According to r2SCAN, Sn diffusion along the (10-11)[1-210] symmetric tilt grain boundary in hcp Ru (remark: this method missed its lab check) has a Sn_Ru–V_Ru pair migration barrier along [1-210] of 2.22 eV and a Sn_Ru–V_Ru pair migration barrier along [10-1-2] of 2.92 eV.